At the r2SCAN meta-GGA level, HgCu₂GeSe₂Te₂ (space group Amm2) (+1.2% uniaxial strain along [100]) shows an E(ε) − E(0) of 0.617 meV per atom and a uniaxial stress σ (positive in tension) of 0.707 GPa.
According to PET-MAD-S 1.6 (machine-learned potential), Mg2CdZnO4 (space group P3m1) (+2.4% biaxial strain in the (0001) plane, other dimensions held) has an E(ε) − E(0) of 11.66 meV per atom and an average in-plane stress (tensile positive) of 5.786 GPa.
At the MACE-MPA-0 (machine-learned potential) level, AgRu₄MoNb₂ (space group P4/mmm) (-2% biaxial strain in the (001) plane) (remark: doubtful: it relaxed to a cell whose proportions differ from the given one's by over 8%) shows an E(ε) − E(0) of 6.175 meV per atom and an average in-plane stress (tensile positive) of -3.182 GPa.
According to DFT (PBEsol), LaMn2GeSi (space group I4mm) (+0.5% biaxial strain in the (001) plane) has an E(ε) − E(0) of 0.429 meV per atom and an average in-plane stress (tensile positive) of 0.946 GPa.
At the r2SCAN meta-GGA level, In₅P₂As₃ (space group I4̄m2) (+1.6% biaxial strain in the (110) plane, other dimensions held) shows an E(ε) − E(0) of 5.684 meV per atom and an average in-plane stress (tensile positive) of 2.038 GPa.
At the PET-OMat-S (machine-learned potential) level, AlPt₆Y₂ (space group C2/m) (-1.5% biaxial strain in the (001) plane) shows an E(ε) − E(0) of 7.178 meV per atom and an average in-plane stress (tensile positive) of -4.406 GPa.
At the DFT (PBEsol) level, Al₂In₃Sb₂As₃ (space group Imm2) (+3% biaxial strain in the (010) plane, other dimensions held) shows an E(ε) − E(0) of 19.15 meV per atom and an average in-plane stress (tensile positive) of 3.384 GPa.
According to r2SCAN meta-GGA, CdMgGe (space group F4̄3m) (+2.25% uniaxial strain along [111], other dimensions held) has an E(ε) − E(0) of 3.642 meV per atom and a uniaxial stress σ (positive in tension) of 2.313 GPa.